crystal	space group	theory	result
Ta2Ru3Ge	P4/mmm	r2SCAN meta-GGA	formation energy -0.3 eV/atom
In₂Ir₂CoFeHf₂	P4̄m2	r2SCAN+SOC	orbital moments (spins along c, Hf) -0.005 μB; orbital moments (spins along c, Fe) 0.084 μB; orbital moments (spins along c, Co) 0.053 μB; orbital moments (spins along [110], Hf) -0.006 μB; orbital moments (spins along [110], Fe) 0.078 μB; orbital moments (spins along [110], Co) 0.054 μB